Crystal, Symmetry, System, Functional, Remark, Result
In2ZrF6, "P-3m1, No. 164", (0001) plane strained biaxially by -3.6%, r2SCAN+rVV10, -, unit cell dimension a 5.878 angstrom; unit-cell parameter c 5.075 angstrom; ρ_calc 4.755 g/cm³; ⟨dNN⟩ 2.118 angstrom; minimum first-shell distance around In 2.478 angstrom; maximum distance from In to its first-shell neighbors 2.478 angstrom
Pd3RuSi8, Pm-3m, -, SevenNet-0 (machine-learned potential), -, bulk modulus B 129 GPa
MgZnAl, I4mm, -, GGA-PBEsol, -, bulk modulus B 64 GPa
YSeO3F, "P2_1/m, No. 11", [100] axis strained uniaxially by -1.5%, SCAN0, -, calculated electronic band gap 6.5 eV
ordered Ba0.25Sr0.75O, "Pm-3m, No. 221", (001) plane strained biaxially by +1%, rigid-ion Morse (force field), -, energy relative to the unstrained structure 1.871 meV/atom; ⟨σ∥⟩ (tension positive) 1.615 GPa
Zr2TeSe6, "C2/m, No. 12", -, HSE, -, calculated lowest direct bandgap 1.384 eV; hole effective mass mh* harmonically averaged over directions 0.848 m_0
CaPd2Sb, "R-3m, No. 166", -, LDA+SOC, doubtful: it includes the strain energy of another functional's geometry, ΔEf -0.7 eV per atom
VPtGe, "P2_1/m, No. 11", -, HSE, -, calculated electronic band gap 0.0 eV
CsMgSbBr6, P312, at 3 GPa, HISS, -, V/N 33 Å3/atom
CdI2-type vanadium diiodide, "P-3m1, No. 164", "under uniaxial strain of +3% in the [1-100] direction, other dimensions fixed", HSE06+D3, -, calculated electronic band gap 3.5 eV
YRhNi2, C2/m, -, r²SCAN, -, V/N 15 Å3/atom
half-Heusler TaRhSn, -, -, HSE, -, calculated lowest direct bandgap 2.102 eV
CdZn3S3Se, "R3m, No. 160", shear strain of +3% between the [0001] and [11-20] directions, Stillinger-Weber (force field), -, energy relative to the unstrained structure 1.957 meV/atom; stress in shear 0.958 GPa
SnPbGe4S2Te4, Cm, -, TASK, doubtful, conduction-band effective mass 0.15 m_0
Cs2ThAu2Se4, "C2/m, No. 12", using the Rb2ThAu2Se4 cell parameters, r²SCAN, -, ⟨dNN⟩ 2.815 angstrom; mean Cs-site bond distance (CN = 11) 3.748 angstrom
AuAg2, "C2/m, No. 12", (001) plane strained biaxially by -0.75%, r²SCAN, -, DOS near EF (about ±0.2 eV) 0.243 states/eV per atom; energy relative to the unstrained structure 0.826 meV/atom; ⟨σ∥⟩ (tension positive) -1.035 GPa
Hf2CoP, "Amm2, No. 38", -, HSE, doubtful: it includes the strain energy of another functional's geometry, ΔEf -0.8 eV per atom
AlB4N3P2, "Cm, No. 8", -, SOGGA, -, ΔEf -0.5 eV per atom
Li2MgHgF6, "R3, No. 146", [0001] axis strained uniaxially by +1%, MACE-MPA-0 (machine-learned potential), -, energy relative to the unstrained structure 0.225 meV/atom; uniaxial stress (tension positive) 0.597 GPa
Cd3SnTe4, "I-42m, No. 121", -, DD-RSH-CAM, -, calculated electronic band gap 1.4 eV
Mo4Ni3, "P6/mmm, No. 191", -, vdW-DF3-opt1, -, V/N 13 Å3/atom
CaLi, "Pm-3m, No. 221", -, MS2, -, V/N 31 Å3/atom
thortveitite-type indium disilicate, -, [001] axis strained uniaxially by -1%, GGA-PBEsol, -, energy relative to the unstrained structure 0.537 meV/atom; uniaxial stress (tension positive) -1.419 GPa
SrZrPt2Zn2, "P-3m1, No. 164", -, PET-OMAD-S (machine-learned potential), -, second-order elastic constant C44 22.44 GPa; Poisson's ratio (Voigt–Reuss–Hill average) 0.356; polycrystalline longitudinal sound velocity 3.449 km s⁻¹; shear sound speed (polycrystalline) 1.629 km s⁻¹; elastic-constant Debye temperature TD 200.6 K